DFT results

Compound; Symmetry; System; Functional; Remark; Result
NaLiMn4S8; F-43m; at 10 GPa; PBEsol; -; "a-axis length 9.557 Å; crystallographic density Dx 3.852 g/cm^3; avg. NN distance rNN 2.252 Å; shortest bond length from S to its first coordination sphere 2.228 Å; d_max from S to its first coordination shell 2.351 Å; volume change -10.06 %"
TiAlNb5Ru7; Amm2; -; r2SCAN; -; volume 15.3 Å3/atom
Ga2NNi2; P4/mmm, no. 123; -; r2SCAN; -; formation energy from the elements 0.36 eV atom⁻¹
Al10CuPt4; I4/mmm, no. 139; -; PBE; -; "a-axis length 4.174 Å; unit-cell edge length c 29.71 Å; crystallographic density Dx 7.146 g/cm^3; avg. NN distance rNN 2.556 Å; shortest bond length from Pt to its first coordination sphere 2.564 Å; d_max from Pt to its first coordination shell 2.574 Å"
ordered CaMg1.75Zn0.25; Amm2, no. 38; +2% equibiaxial strain in (001), other strain components zero; LDA; doubtful; energy difference ΔE with respect to the unstrained lattice 5.842 meV atom⁻¹
MgZnSe2; Cm; +1.6% biaxial strain in the (100) plane, other dimensions held; r2SCAN; -; "harmonic average of the effective mass of holes over crystal directions 0.533 m0; energy difference ΔE with respect to the unstrained lattice 4.719 meV atom⁻¹; average in-plane stress (σxx + σyy)/2 (tensile > 0) 1.954 GPa"
Bi2Mo3Zr3; R32, no. 155; -3% equibiaxial strain in (0001), other strain components zero; PBE; doubtful; density of states N(E) averaged over approximately EF ± 0.2 eV 0.572 states/eV per atom
MoV3W4Zr2; Cmm2, no. 35; under uniaxial strain of +3% in the [010] direction; rev-vdW-DF2; -; theoretical band-gap energy 0.00 eV